{"compound": "Y2Cu3", "space_group": "Cmcm", "method": "r2SCAN meta-GGA", "theoretical electronic band gap [eV]": 0.00}
{"compound": "Ca7La2Y2O9", "space_group": "I4/mmm", "method": "r2SCAN meta-GGA", "shear elastic modulus [GPa]": 61, "modulus of elasticity in tension [GPa]": 147}
{"compound": "Mn2SiTe4", "space_group": "Pccm", "method": "r²SCAN+rVV10", "density ρ [g/cm3]": 4.92, "ΔE vs. competing phases [meV per atom]": 36, "atomization energy per atom [eV per atom]": 3.44}
{"compound": "V3Te2Se", "space_group": "Pmma", "method": "r²SCAN+rVV10", "largest atomic magnetic moment [μ_B]": 2.50, "saturation magnetisation μ_0M_s [T]": 0.00, "energy gain of the FM state over the most stable alternative spin configuration [meV per magnetic atom]": -195}
{"compound": "Ga2MoO6", "space_group": "P4_2/mnm", "method": "r2SCAN meta-GGA", "magnetic moment [μ_B/atom]": 0.00}
{"compound": "MgTaO", "space_group": "P4/nmm", "method": "r2SCAN meta-GGA", "cell volume per atom [Å³/atom]": 12.5}
{"compound": "Ta2NO7", "space_group": "P-1", "method": "r²SCAN+rVV10", "theoretical min. direct gap [eV]": 3.04}
{"compound": "MgZn2Be2Te5", "space_group": "Pna2_1", "method": "r²SCAN+rVV10", "ΔE_f [eV per atom]": -0.58}
{"compound": "HfMo2Mn", "space_group": "Cm", "method": "r2SCAN meta-GGA", "cell volume per atom [Å³/atom]": 16.5}
{"compound": "Pt2TeSe4", "space_group": "C2/m", "method": "r²SCAN+rVV10", "density ρ [g/cm3]": 8.72, "ΔE vs. competing phases [meV per atom]": 28, "atomization energy per atom [eV per atom]": 4.00, "DOS at the Fermi level [per eV per atom]": 0.08}
{"compound": "Mg2Sb2O7", "space_group": "Fd-3m", "system": "no spin", "method": "r2SCAN meta-GGA", "ΔE_f [eV per atom]": -2.00}
{"compound": "Ru2TeO6", "space_group": "P42/mnm", "method": "r2SCAN meta-GGA", "magnetic moment [μ_B/atom]": 0.00}